{"compound": "Mg2ZnO3", "space_group": "Ama2", "system": "neutral Mg interstitial, 24-atom cell, from the pure elements", "method": "PBEsol", "formation energy E_f [eV]": -1.04}